First-principles data

1. L10 VIr (space group P4/mmm, No. 123), (001) surface plane, V-terminated, with Ir beneath and, on the other side, Ir-terminated, with V beneath: DFT (r2SCAN) mean specific surface energy 3.12 J/m², tensile surface stress averaged over both faces and all in-plane directions 0.8 N/m
2. Ba8Bi4OF2 (space group I4/mmm, No. 139), (001) surface plane, Ba-terminated, with Bi beneath: r2SCAN+rVV10 mean specific surface energy 0.41 J/m², tensile surface stress averaged over both faces and all in-plane directions 0.7 N/m
3. Rh2GeSb (space group Pmc21, No. 26), (011) surface plane, Sb-terminated, with RhSb beneath and, on the other side, Ge-terminated, with Rh2Ge beneath: DFT (r2SCAN) mean specific surface energy 1.45 J/m², tensile surface stress averaged over both faces and all in-plane directions 2.6 N/m
4. Sr2Pd2In (space group C2/c), (001) surface, ending in In over Sr and, on the other side, ending in Sr over 2 Pd: DFT (r2SCAN) mean specific surface energy 0.90 J/m², tensile surface stress averaged over both faces and all in-plane directions 1.0 N/m
5. LaPtGe (space group I41md, No. 109), (112) surface plane, Pt-terminated, with La beneath and, on the other side, Ge-terminated, with La beneath: DFT (r2SCAN) mean specific surface energy 1.01 J/m², tensile surface stress averaged over both faces and all in-plane directions 1.0 N/m
6. A15 Ta3Sn, (110) surface plane, Sn-terminated, with Ta beneath and, on the other side, Ta-terminated, with Ta and Ta beneath: DFT (r2SCAN) mean specific surface energy 2.22 J/m², tensile surface stress averaged over both faces and all in-plane directions 3.8 N/m
7. MgZn3O4 (space group Cm, No. 8), (11-1) surface plane, Zn2O2-terminated, with MgZnO2 beneath and, on the other side, MgZnO2-terminated, with Zn2O2 beneath: DFT (r2SCAN) mean specific surface energy 1.20 J/m², filled surface-state position with respect to the VB maximum 0.20 eV, tensile surface stress averaged over both faces and all in-plane directions -1.1 N/m
8. NbCrGe (space group P-62m), (11-21) surface, ending in 2 Ge over 2 Nb and, on the other side, ending in CrGe over Nb: DFT (r2SCAN) mean specific surface energy 1.85 J/m², tensile surface stress averaged over both faces and all in-plane directions 2.0 N/m